Computed values

an O vacancy with 2 N in place of 2 O beside it near the interface of amorphous HfO2 on amorphous In2O3, 2.4 Å into the amorphous In2O3 from interface 1 by TASK (remark: one site in one model; the glass itself may hold the carrier; a nearby site is lower; a lower state of another sort isn't counted; includes a wider rearrangement of the stack; the same calculation in HSE06 missed its lab check) → transition level above valence band of amorphous In2O3 (+2/0) 0.69 eV